Computed values

Ba2CaMoO6 in I4/m / DFT (PBEsol) / lowest zone-center optical phonon frequency (negative if imaginary): 42.82 cm^-1 / mean electronic dielectric constant ε∞: 4.901 / directionally averaged long-wavelength refractive index: 2.214 / optical anisotropy Δn (ne − no): 0.015
Al3In in I4/mmm, no. 139, (001) in-plane biaxial strain of +2%, no out-of-plane cell relaxation / PET-OMat-S (machine-learned potential) / lowest zone-center optical phonon frequency (negative if imaginary): 108.7 cm^-1
chalcopyrite BeSnAs2 in I-42d, no. 122, uniaxially strained by +1% along [110] / r2SCAN meta-GGA / lowest zone-center optical phonon frequency (negative if imaginary): 84.10 cm^-1
calcium metaantimonate in P-31m, no. 162, keeping the PbSb2O6 lattice / DFT (PBE) / lowest zone-center optical phonon frequency (negative if imaginary): 108.2 cm^-1 / mean electronic dielectric constant ε∞: 3.541 / directionally averaged long-wavelength refractive index: 1.882 / optical anisotropy Δn (ne − no): -0.220
ZrSnO4 in Cmmm, no. 65 / DFT (PBEsol) / lowest zone-center optical phonon frequency (negative if imaginary): 118.3 cm^-1 / mean electronic dielectric constant ε∞: 4.724
Y6ScAlN8 in C2/m / PET-MAD-S 1.6+D3(BJ) (machine-learned potential) / lowest zone-center optical phonon frequency (negative if imaginary): -99.78 cm^-1
HfZrTi2S8 in Pmm2 / MACE-MPA-0+D3(BJ) (machine-learned potential) / lowest zone-center optical phonon frequency (negative if imaginary): -68.90 cm^-1
Ba3ZnP2Te in P4/mmm, no. 123 / MACE-MPA-0 (machine-learned potential) / lowest zone-center optical phonon frequency (negative if imaginary): 38.29 cm^-1
Ca2MnCoO6 in P4/mmm, no. 123 / PET-OMat-S (machine-learned potential) / lowest zone-center optical phonon frequency (negative if imaginary): 17.24 cm^-1
Ge3Si in P6_3mc, no. 186 / r2SCAN meta-GGA / lowest zone-center optical phonon frequency (negative if imaginary): 55.44 cm^-1
CSi5N8 in R-3m, no. 166 / MACE-MPA-0 (machine-learned potential) / lowest zone-center optical phonon frequency (negative if imaginary): -700.6 cm^-1
Ge4P2BrI in Cm / PET-MAD-S 1.6 (machine-learned potential) / lowest zone-center optical phonon frequency (negative if imaginary): -108.3 cm^-1